First-principles data

At the HSE06 with spin-orbit coupling where it matters, at 300 K level, Al2Ge2O7 in C2/c shows a density of states effective mass for electrons m_de with the HSE06 hybrid functional of 0.40 mₑ. According to HSE06 with spin-orbit coupling where it matters, at 300 K, Cu2SiO3 in Cmc21 has a density of states effective mass for electrons m_de with the HSE06 hybrid functional of 0.73 mₑ. At the HSE06 with spin-orbit coupling where it matters, at 300 K level, BaInGeF in P3m1 shows a density of states effective mass for electrons m_de with the HSE06 hybrid functional of 0.19 mₑ. At the HSE06 with spin-orbit coupling where it matters, at 300 K level, AgZn2GaTe4 in Cm shows a density of states effective mass for electrons m_de with the HSE06 hybrid functional of 0.14 mₑ. According to HSE06 with spin-orbit coupling where it matters, at 300 K, CuGeAsS in Pca2_1 (carriers: electrons) has a density of states effective mass for electrons m_de with the HSE06 hybrid functional of 1.19 mₑ. According to HSE06 with spin-orbit coupling where it matters, at 300 K, InGeTe3 in P-31m has a density of states effective mass for electrons m_de with the HSE06 hybrid functional of 0.24 mₑ. According to HSE06 with spin-orbit coupling where it matters, at 300 K, Ag2TcCl6 in R-3 (remark: without spin-orbit coupling) has a density of states effective mass for electrons m_de with the HSE06 hybrid functional of 4.89 mₑ. According to HSE06 with spin-orbit coupling where it matters, at 300 K, BaBi2O4 in C2/m has a density of states effective mass for electrons m_de with the HSE06 hybrid functional of 1.04 mₑ. At the HSE06 with spin-orbit coupling where it matters, at 300 K level, Cd2SnSiP4 in I-4 (carriers: electrons) shows a density of states effective mass for electrons m_de with the HSE06 hybrid functional of 0.15 mₑ. According to HSE06 with spin-orbit coupling where it matters, at 300 K, Sm6MgGe2S14 in P3 (remark: without spin-orbit coupling) has a density of states effective mass for electrons m_de with the HSE06 hybrid functional of 1.26 mₑ. At the HSE06 with spin-orbit coupling where it matters, at 300 K level, MgIn2SnAs4 in I-42m shows a density of states effective mass for electrons m_de with the HSE06 hybrid functional of 0.06 mₑ. At the HSE06 with spin-orbit coupling where it matters, at 300 K level, BeGeP2 in I-42d shows a density of states effective mass for electrons m_de with the HSE06 hybrid functional of 0.64 mₑ. At the HSE06 with spin-orbit coupling where it matters, at 300 K level, monoclinic Gd2MoO6 (remark: without spin-orbit coupling) shows a density of states effective mass for electrons m_de with the HSE06 hybrid functional of 11.44 mₑ. According to HSE06 with spin-orbit coupling where it matters, at 300 K, BiTa2O6F in Imma has a density of states effective mass for electrons m_de with the HSE06 hybrid functional of 0.79 mₑ. At the HSE06 with spin-orbit coupling where it matters, at 300 K level, alpha-ZnP2 in P43212 shows a density of states effective mass for electrons m_de with the HSE06 hybrid functional of 1.73 mₑ. At the HSE06 with spin-orbit coupling where it matters, at 300 K level, Ag2HgGeSeS3 in Cm (carriers: electrons) shows a density of states effective mass for electrons m_de with the HSE06 hybrid functional of 0.16 mₑ. At the HSE06 with spin-orbit coupling where it matters, at 300 K level, kesterite Ag2ZnSnTe4 shows a density of states effective mass for electrons m_de with the HSE06 hybrid functional of 0.09 mₑ. According to HSE06 with spin-orbit coupling where it matters, at 300 K, silver indium telluride (AgInTe2) in I-42d has a density of states effective mass for electrons m_de with the HSE06 hybrid functional of 0.08 mₑ. At the HSE06 with spin-orbit coupling where it matters, at 300 K level, antifluorite magnesium germanide in Fm-3m shows a density of states effective mass for electrons m_de with the HSE06 hybrid functional of 0.56 mₑ. According to hybrid DFT (HSE06), Sb2Te2S in R-3m has a density of states effective mass for electrons m_de with the HSE06 hybrid functional of 0.47 mₑ, a N_v*K* (electrons, HSE06) of 3.9, a m_e* (HSE06, lightest direction) of 0.14 mₑ, a HSE06 conduction-band effective mass in the heavy-mass direction of 0.59 mₑ, a HSE06 minimum direct CB1–CB2 splitting near the CBM of 0.38 eV and an assured electron complexity factor (HSE06) of 3.9. At the HSE06 with spin-orbit coupling where it matters, at 300 K level, Cu2HgSiTe3S in Cm shows a density of states effective mass for electrons m_de with the HSE06 hybrid functional of 0.20 mₑ. At the HSE06 with spin-orbit coupling where it matters, at 300 K level, In3AsTe6 in P-1 shows a density of states effective mass for electrons m_de with the HSE06 hybrid functional of 0.56 mₑ. According to HSE06 with spin-orbit coupling where it matters, at 300 K, AgMn3Cl8 in C2/m (remark: without spin-orbit coupling) has a density of states effective mass for electrons m_de with the HSE06 hybrid functional of 2.02 mₑ. According to HSE06 with spin-orbit coupling where it matters, at 300 K, K6Ti2O7 in P2_1/c (carriers: electrons) has a density of states effective mass for electrons m_de with the HSE06 hybrid functional of 0.58 mₑ. According to HSE06 with spin-orbit coupling where it matters, at 300 K, hafnon (hafnium silicate) has a density of states effective mass for electrons m_de with the HSE06 hybrid functional of 9.91 mₑ. At the HSE06 with spin-orbit coupling where it matters, at 300 K level, NaBiO2 in C2/c shows a density of states effective mass for electrons m_de with the HSE06 hybrid functional of 0.54 mₑ. At the HSE06 with spin-orbit coupling where it matters, at 300 K level, La3AgGeS7 in P6_3 shows a density of states effective mass for electrons m_de with the HSE06 hybrid functional of 1.57 mₑ. At the HSE06 with spin-orbit coupling where it matters, at 300 K level, KZn4P3 in R-3m shows a density of states effective mass for electrons m_de with the HSE06 hybrid functional of 2.08 mₑ. At the HSE06 with spin-orbit coupling where it matters, at 300 K level, In7Te10 in R32 shows a density of states effective mass for electrons m_de with the HSE06 hybrid functional of 0.44 mₑ. At the HSE06 with spin-orbit coupling where it matters, at 300 K level, Ag2GaBSe4 in I-4 shows a density of states effective mass for electrons m_de with the HSE06 hybrid functional of 0.15 mₑ. At the HSE06 with spin-orbit coupling where it matters, at 300 K level, α-MnMoO4 in C2/m (carriers: electrons) (remark: without spin-orbit coupling) shows a density of states effective mass for electrons m_de with the HSE06 hybrid functional of 5.68 mₑ. At the HSE06 with spin-orbit coupling where it matters, at 300 K level, copper aluminum ditelluride (CuAlTe2) in I-42d shows a density of states effective mass for electrons m_de with the HSE06 hybrid functional of 1.01 mₑ.